compound & symmetry & method & result \\
\hline
KRbI$_3$ & Cm & r²SCAN+rVV10 & lowest principal plasma energy 0.01 eV; planar-surface α$_s$ 65 %; negative of the ratio of the real to the imaginary part of the permittivity at 633 nm 0.00; reflectivity at 633 nm 37 % \\
SrBi$_2$O$_6$Te & Cmc2$_1$ & DFT (r2SCAN) & maximum thickness-mode coupling k_t² for longitudinal bulk acoustic waves 1.8 %; maximum longitudinal piezoelectric coefficient d$_{33}$ 8.3 pC/N; largest e$_{33}$ over all crystal orientations 0.61 C/m²; highest e$_{31}$,f of a substrate-clamped film 0.46 C/m²; maximum longitudinal piezoelectric voltage coefficient 43.4 mV m/N; maximum piezoelectric energy-harvesting FOM (e$_{31}$,f)²/(ε_0ε_r) 1.1 GPa \\